Simulation summary

When monoclinic Nb3Mn8Zn in Cm is calculated with r2SCAN meta-GGA, the electric field gradient (EFG) Vzz at zinc nuclei is -1.22 ×10²¹ V/m², the asymmetry parameter of the electric field gradient at Zn is 0.42, the magnitude of CQ(Zn) is 3.61 MHz and the highest pure quadrupole resonance frequency of zinc is 1.05 MHz. We ran r2SCAN+U+rVV10 on CuMn2O6 in P-31m and found that its electric field gradient (EFG) Vzz at copper nuclei is -0.28 ×10²¹ V/m², its asymmetry parameter of the electric field gradient at Cu is 0.00, its magnitude of CQ(Cu) is 1.52 MHz, its highest pure quadrupole resonance frequency of copper is 0.758 MHz, its electric field gradient (EFG) Vzz at manganese nuclei is 2.67 ×10²¹ V/m² and its asymmetry parameter of the electric field gradient at Mn is 0.00. We ran r2SCAN+rVV10 on monoclinic PdAlTe4 in C2/m and found that its (ρλ)_max (worst transport axis) is 36.4 ×10⁻¹⁶ Ω m². When tetragonal RbLaSe4 in P4/nbm is calculated with r2SCAN+rVV10, the energy separation between the two highest valence bands is 0.40 eV. When Ti8FeGa2 in Immm is calculated with r2SCAN meta-GGA, the electric field gradient (EFG) Vzz at iron nuclei is 6.12 ×10²¹ V/m², the asymmetry parameter of the electric field gradient at Fe is 0.35, the electric field gradient (EFG) Vzz at gallium nuclei is -2.48 ×10²¹ V/m², the asymmetry parameter of the electric field gradient at Ga is 0.93, the magnitude of CQ(Ga) is 10.2 MHz and the highest pure quadrupole resonance frequency of gallium is 5.81 MHz. We ran HSE06 hybrid DFT on monoclinic K4PtO4 in C2/m and found that its theoretical minimum vertical gap between the valence and conduction bands is 1.52 eV. We ran r2SCAN+rVV10 on orthorhombic CsHgTe2 in Cccm and found that its color coordinate L* is 61, its a* (CIELAB colour) is -6, its b* value is 4 and its C* value in CIELAB color space is 7. We ran r2SCAN meta-GGA on tetragonal Cr2MnFeAl2 in P4mm and found that its average volume per atom is 14 Å3/atom. We ran r2SCAN meta-GGA on Cr3P2 in Pnma and found that its magnetic moment per atom is 0.0 Bohr magnetons per atom. When tetragonal HfCoBN in P4/nmm is calculated with r2SCAN meta-GGA, the theoretical band gap including spin-orbit coupling is 0.00 eV. When Mn2Au6Ga in P42/mnm is calculated with r2SCAN meta-GGA, the ΔHf is -0.2 eV atom⁻¹. We ran r2SCAN meta-GGA on orthorhombic Pd2RhSi in Fmmm and found that its electric field gradient (EFG) Vzz at rhodium nuclei is -3.81 ×10²¹ V/m², its asymmetry parameter of the electric field gradient at Rh is 0.77, its electric field gradient (EFG) Vzz at silicon nuclei is -3.52 ×10²¹ V/m² and its asymmetry parameter of the electric field gradient at Si is 0.57.